## otherwise H-terminated diamond (110) surface, reaction H(g) + NH2* → NH* + H2(g) (abstraction by a radical) at a surface C atom, neighbouring C site occupied by H, cell area 1.07 nm²
HSE06-D3(BJ)//r2SCAN+rVV10 with a CCSD(T) cluster correction results
remark: r2SCAN+rVV10 missed its lab check on barriers
activation energy from the adsorbed state: 0.32 eV
ΔE_TS with reactants at infinite separation as reference: 0.33 eV
E_a,rev (from adsorbed products): 0.75 eV
overall energy barrier including desorption (largest rise from any state to a later one): 0.33 eV